Simulation summary

[DFT-PBEsol] wurtzite-type GaN with scandium substituted on 20.8% of the cation sites, fully relaxed, single Ga₃₈Sc₁₀N₄₈ SQS (remark: not checked against measurements): kt² = 5.0 %